DFT results

At the rev-vdW-DF2 level, the band of the antisymmetric C-H stretch of CH3 bonded to C (4 modes per cell) at the reacting site after the step O-H* + O-Hf(NEtMe)3* → (O)2Hf(NEtMe)2* + HNEtMe (earlier: Hf(NEtMe)4 binds at O-H and loses NEtMe as HNEtMe) on amorphous SiO2 surface carrying 4.1 × 10¹⁴ OH/cm² (1.5 nm² surface cell) (remark: one small patch, and a learned potential made the glass; the product may have lower forms) shows a bond length averaged over the stretching bonds of 1.102 Å.